Calculated properties

| formula | space group | system | theory | remark | result |
|---|---|---|---|---|---|
| a single P adatom on bare monoclinic HfO2(-111) | - | - | rev-vdW-DF2 | the same calculation in r2SCAN+rVV10 missed its lab check on barriers | E_a for hopping along the fast-diffusion direction 1.169 eV; activation energy for surface diffusion by hopping, second-lowest-barrier direction 1.247 eV |
| melt-quenched amorphous InGaZnO₄ (quench rate 3 K/ps) | - | Zn atom (bonded to 4 O; to 5 O without the defect; 3.64 Å from the defect) at interstitial H (charge -1; as H on metal; nearest metals Ga at 1.8 Å, In at 1.9 Å, Ga at 2.6 Å, In at 2.8 Å and Zn at 3.5 Å) | r²SCAN | such values missed their lab check; a learned potential made the glass; usually not the lowest form at this charge; includes a lasting rearrangement of the glass | QCC C_Q for Zn-67 -28.3 MHz; EFG asymmetry parameter η 0.21 |
| amorphous multicomponent oxide with In, Ga and Zn cations in a mole ratio of 1:2:1 | - | O atom (neighbours Ga at 1.82 Å (which has 4 O), Ga at 1.88 Å (4 O), Zn at 2.03 Å (5 O); 3.13 Å from the defect) at an O vacancy (charge 0; the missing O was bonded to 2 Ga and 1 Zn; nearest metals Ga at 1.6 Å, Ga at 1.9 Å, Zn at 2.6 Å, Ga at 3.0 Å and Ga at 3.1 Å) | r2SCAN with half a core hole | such values missed their lab check; a learned potential made the glass | O K-edge XAS onset shift vs. the same atom in the defect-free structure -0.53 eV; O K-edge XAS centroid shift vs. the same atom in the defect-free structure 0.15 eV |
| gas-phase oxidative addition Ir(EtCp) + GeH4 → IrH(EtCp)(GeH3) | - | - | ωB97X-D3(BJ) | - | Hirshfeld charge on Ir in the product 0.08 e |
| Al₂O₃ (amorphous, 7.2 surface OH per nm²) | - | N atom (bonded to 2 C and Hf, and to Al of the surface) of intact adsorbed Hf(NEtMe)4, areal coverage of 0.45 per square nanometer | r2SCAN+rVV10 | one small patch, and a learned potential made the glass; the surface is metastable, as it has a lower form; at best metastable, as a reacted form is lower | distance from N to its nearest bonded C neighbour 1.48 angstrom; largest bond length d(N–C) 1.49 angstrom; d_N-Hf 2.28 angstrom; distance from adsorbate N to the bonded surface Al atom 1.97 angstrom; perpendicular height above the outermost heavy atom of the adsorbate-free substrate 0.1 angstrom |
| Ir | Fm-3m | randomly placed Ru atoms on Ir sites, 5.8 per 100 lattice sites | GGA-PBEsol | - | root-mean-square displacement of atoms from their ideal lattice positions 0.01 angstrom; ε_max, largest principal strain against the volume-matched perfect crystal, in any cell, ±2 pp 0.1 % |
| adsorbate-free Si(100) with buckled Si-Si dimers in a p(2×2) arrangement | - | surface Si atom (bonded to 3 Si, and to Pt of the adsorbate; 0.2 Å below the adsorbate-free surface's top heavy atom) beside intact adsorbed Pt(MeCp)Me3, areal coverage of 0.85 per square nanometer | r2SCAN on r2SCAN+rVV10 geometries | partly dissociated, with a bond stretched by over 18%; at best metastable, as a reacted form is lower | net Bader charge of the silicon atom in the ground state 0.74 e; final-state Bader charge of Si, including the core-hole charge -0.74 e |
| GaN (gallium nitride) | - | manganese-lithium pair (Mn(Ga)–Liᵢ), charge +1, spin 2, about C1 symmetry, nucleus: Li with 3 N at 1.93 to 1.97 Å, 5 Ga at 2.33 to 2.44 Å and 1 Mn at 2.35 Å, part of the defect, 2.35 Å from the atom with the most spin | HSE | - | smallest-magnitude principal value of the ⁷Li hyperfine tensor -0.90 MHz; intermediate-magnitude principal value of the ⁷Li hyperfine tensor -1.14 MHz; largest-magnitude principal component of the ⁷Li HFC tensor 6.06 MHz |
| CH₃CH₂I* → CH₃CHI* + H* on EtCp-precovered Mo(110) (2.3 EtCp/nm²) | - | periodic surface cell of 1.75 square nanometres | harmonic transition-state theory on r2SCAN+rVV10//rev-vdW-DF2 | the same calculation in rev-vdW-DF2 missed its lab check on clean surfaces' barriers; may be too fast, as any rise to the separated fragments isn't counted; a reactant or product has no intact minimum; further bonds break past the saddle | log10(k_f/s⁻¹) at 200 °C 2.7; log10(k_f/s⁻¹) at 300 °C 4.4; log10(k_f/s⁻¹) at 400 °C 5.5 |
| rearranged form of fluorinated wurtzite ZnO(10-10), with F | - | recoil ejection of O from the surface, O bonded to 3 Zn atoms of the slab and 1.73 Å lower than the highest atom, initial velocity along the outward normal, 1.34 nm² supercell, T = 0 K | r²SCAN | - | average O-Zn bond length to the surface before the kick 1.89 angstrom; Bader charge on the kicked O atom before the kick -1.20 e; average Bader charge on the bonded Zn neighbours prior to recoil 1.35 e |
| OH-covered SiO₂ (101) surface (α-cristobalite model) with 4.9 (Si-O)3Si-OH groups per nm² | - | etch step (*O)3Si(OH) + HF(g) + NH3(g) → (*O)2SiF(OH) + *OH + NH3(g) (HF breaking the Si-O back bond, with NH3 as the proton's relay), in-plane supercell area: 1.63 nm2 | ωB97M-V//r2SCAN+rVV10 with a CCSD(T) cluster correction | not checked against measurements; the product is barely a minimum | reaction energy from the separated reactants to the adsorbed products, before desorption -0.50 eV |
| initially bare MgO(100) surface at HBr coverage of 11.4 nm⁻² | - | removal of one surface atom as MgBr2(g), in-plane supercell area: 1.41 nm2 | rev-vdW-DF2//r2SCAN+rVV10 | not checked against measurements; a rebuilt layer, which a real surface needn't reach; an upper bound | ΔE_removal at the most favorable site found, with any ligands drawn from the surface 2.03 eV |
| an As vacancy near the interface of HfO2 on In-terminated InAs(001) | - | 5.0 Å into the InAs from interface 1, the upper cation-terminated (001) face of InAs against HfO2, at a site bonded to 4 In | HSE | one site in one model; one charge is only metastable; the defect moves or rebonds away from this site; not converged with the cell's size; this method missed its lab check | E_t − E_v (-2/-3), a-HfO₂ 3.59 eV; E_C − E_t (-2/-3, a-HfO₂) 1.96 eV |
| a free-standing (100) film of 8 cation layers cut from tetragonal (P42/nmc) Hf0.5Zr0.5O2 | - | indexed on a 3.6 × 3.6 × 5.2 Å cell, Hf and Zr in alternate planes, bare | r2SCAN+rVV10 | this method missed its lab check; it may have no barrier to the lower form; only metastable | interlayer relaxation between cation layers 1 and 2 relative to the bulk (numbered from the surface, averaged over both faces) -15.4 %; interlayer relaxation between cation layers 2 and 3 relative to the bulk (numbered from the surface, averaged over both faces) 8.8 %; interlayer relaxation between cation layers 3 and 4 relative to the bulk (numbered from the surface, averaged over both faces) -2.6 %; interlayer relaxation between cation layers 4 and 5 relative to the bulk (numbered from the surface, averaged over both faces) 2.3 % |
| a (111) superlattice of perovskite CaTiO3 and CaZrO3 | - | 2 and 2 cation planes in turn, stress-free, space group Pc, pseudocubic axes a ≤ b ≤ c | GGA-PBEsol | the same calculation in r2SCAN+rVV10 missed its lab check | wavenumber of the soft transverse optical phonon polarised along a 93 cm⁻¹; wavenumber of the soft transverse optical phonon polarised along b 113 cm⁻¹; c-axis soft-mode frequency 113 cm⁻¹; relative weight of the soft mode in the phonon part of the permittivity (E ∥ a) 0.35; fractional soft-mode contribution to ε_ion along b 0.13; fractional soft-mode contribution to ε_ion along c 0.13 |
| 4H-silicon carbide | - | carbon on the silicon site next to vanadium at the silicon position, 4H polytype, charge 0, spin 1/2, on the quasi-cubic site of Si and the quasi-cubic site of Si, about C1 symmetry, nucleus: Si with 4 C at 1.87 to 1.89 Å, 3.14 Å from the atom with the most spin | HSE | the isotropic part lacks core polarization | ²⁹Si A-tensor principal component of least magnitude -26.9 MHz; ²⁹Si hyperfine parameter A_2 (principal values ordered by magnitude) -27.2 MHz; largest-magnitude principal value of the ²⁹Si hyperfine tensor -33.6 MHz |
| amorphous In-Ga mixed oxide with a molar In-to-Ga ratio of 1:2 | - | O atom (bonded to 2 In and 1 Ga; 2.48 Å from the defect) at interstitial H (charge -1; as H on metal; nearest metals Ga at 1.6 Å, In at 1.9 Å, Ga at 2.9 Å, Ga at 3.3 Å and In at 3.6 Å) | HSE06 on r2SCAN geometries | such values missed their lab check; a learned potential made the glass; usually not the lowest form at this charge | ¹⁷O QCC (C_Q) 6.24 MHz |
| bare Cu₂O(111) surface | - | N atom (in C6H16NSi; bonded to 2 C and Si, and to Cu of the surface) of reacted SiH3(NiPr2) (split into C6H16NSi (on Cu and O) and H (on Cu)), areal coverage of 0.81 per square nanometer | r2SCAN ΔSCF on r2SCAN+rVV10 geometries | its lab check passed, but had no case like this; another termination may be more stable; the surface is metastable, as it has a lower form; includes a rearrangement of the slab; other products may be lower | N 1s binding energy (referenced to the vacuum level of the adsorbate-free surface, calibrated to one measured line) 404.58 eV |
| monoclinic zirconia | - | titanium-oxygen pair (Ti(Zr)–Oᵢ), charge -1, spin 1/2, about C1 symmetry, nucleus: Zr with 7 O at 2.06 to 2.28 Å, 3.2 Å from the atom with the most spin | PBEsol on HSE06 geometries | this charge is never the stable one; the sign means little, as η is near 1 | e²qQ/h (⁹¹Zr) -19.6 MHz |
| Y₂O₃(111) (bixbyite, Ia-3, fluorinated surface, 3.1 F/nm²) | - | reaction Y* + 3 F* + 2 CO(g) → Y vacancy + YF3(CO)2(g) at a top Y atom (originally bonded to 3 O and 3 F), in-plane supercell area: 1.94 nm2 | HSE06-D3(BJ)//r2SCAN+rVV10 | not checked against measurements | overall reaction energy per removed atom 7.59 eV |
| amorphous In-Zn mixed oxide with a molar In-to-Zn ratio of 1:3 | - | O atom (of a hydroxyl; neighbours Zn at 2.06 Å (which has 4 O), Zn at 2.07 Å (4 O), Zn at 2.12 Å (4 O); H at 0.972 Å; 0.97 Å from the defect) at interstitial H (charge +1; as a hydroxyl; nearest metals Zn at 2.3 Å, Zn at 2.4 Å, Zn at 2.5 Å, Zn at 2.8 Å and In at 3.3 Å), convolved with a 1 eV broadening function, energies calibrated on the observed peak of ZnO | r2SCAN with half a core hole | not checked against measurements; a learned potential made the glass; includes a lasting rearrangement of the glass | oxygen K-edge photoabsorption cross section at peak 1 of 3 0.97 Mb; σ_peak (O K-edge, 2nd of 3 peaks) 1.46 Mb; σ_abs at the 3rd of 3 O K-edge peaks 0.58 Mb |
| cubic InP (indium phosphide) | F4̄3m | Se substituting for P at the P core of a 90° Shockley partial, Burgers vector 1/6⟨112⟩, line along ⟨110⟩, glide plane (111), core structure: glide set, with the double-period reconstruction, one defect per 16.7 Å of line | r²SCAN | not checked against measurements; includes the potential of a charged line, which depends on the cell | charge transition level ε(+1/-1) at the dislocation core, relative to the bulk VBM 0.56 eV |
| amorphous multicomponent oxide with In, Ga and Zn cations in a mole ratio of 3:2:1 | - | O atom (bonded to 2 In, 1 Ga and 1 Zn; 3.84 Å from the defect) at an O vacancy (charge +2; the missing O was bonded to 2 In, 1 Ga and 1 Zn; nearest metals In at 2.3 Å, In at 2.3 Å, Ga at 2.3 Å, Zn at 2.4 Å and Ga at 3.6 Å) | HSE06 on r2SCAN geometries | such values missed their lab check; a learned potential made the glass; includes a lasting rearrangement of the glass | ¹⁷O QCC (C_Q) -3.39 MHz |
| isolated slab of 6 cation layers cleaved from bulk rutile GeO₂ (P42/mnm) along the (101) plane | - | 5 adsorbed HF per face in a 2×1 cell (46 Å²) | r2SCAN+rVV10 | not checked against measurements; some molecules are loosely bound and turn easily; sensitive to the arrangement of H | cation layer 1–2 spacing change vs. bulk (layer 1 on the higher-E_vac side) 0.2 %; cation layer 2–3 spacing change vs. bulk (layer 1 on the higher-E_vac side) 0.0 %; cation layer 3–4 spacing change vs. bulk (layer 1 on the higher-E_vac side) 0.0 %; cation layer 4–5 spacing change vs. bulk (layer 1 on the higher-E_vac side) 0.0 %; cation layer 5–6 spacing change vs. bulk (layer 1 on the higher-E_vac side) 0.2 % |